Computed values

CsPrCoS3 (Cmcm), (010) surface; r2SCAN+rVV10 (remark: 4f levels left out); ionisation energy 2.86 eV
rhombohedral CoLiK₂H₆ (R3̄m); r2SCAN+rVV10; B0 31 GPa
body-centered cubic silver; r2SCAN; calculated bandgap energy 0.00 eV; vs lab value: Ag (phase not stated): band gap 0 eV (a metal, no gap)
KTl3Cu4O4 (C2), temperature: 300, bands: hse06, carriers: holes, doping: 19; phonons at Γ and the response to a field (r2SCAN+U); ε_static as supplied to AMSET 12.5; ħω_po 21 meV
orthorhombic GaInAg (Fmmm); r2SCAN; atomic volume 20.4 A^3/atom
rhombohedral B₂P₂O₇F₂ (R3̄); r2SCAN; net magnetization 0.00 Bohr magnetons per atom
B19 Mg₀.₅Cd₀.₅; revTPSS; calculated bandgap energy 0.00 eV
monoclinic Ni₂Co₃Hf₅Li₃Ge₅ (C2); r2SCAN+rVV10; modulus of rigidity 93 GPa; tensile modulus 232 GPa